crystal & symmetry & functional & free-carrier plasma frequency [eV] & root-mean-square Fermi velocity [×10⁵ m/s] & resistivity–mean free path product (ρλ) [×10⁻¹⁶ Ω m²] & ω$_{p}$,min [eV] & ω$_{p}$,max [eV] & electrical resistivity times electron mean free path (ρ·λ) for transport along the best axis [×10⁻¹⁶ Ω m²] \\
\hline
orthorhombic SrCo$_{2}$SbN & Cmcm & r²SCAN & 1.27 & 2.13 & 72.7 & 1.19 & 1.33 & 70.3 \\